Calculated properties

* Cl₄Cu₃Li (I4̄2m, #121): GFN1-xTB (tight binding) incompressibility 48 GPa